Co 2-atom cluster on dimerized Ge(100)-(2×1) carrying a single H on every dimer atom, lowest-energy structure found, surface reactions included
functional: r2SCAN+rVV10
remark: it reacts with the surface, and a lower structure may well be missing
shortest Co-Co distance within the cluster: 2.43 Å
shortest distance to a surface H atom: 1.64 Å
net Bader charge on the cluster: 0.98 e
net Hirshfeld spin moment on the cluster: 3.3 μB
adhesion energy against the free cluster frozen in this shape (positive if bound): 4.52 eV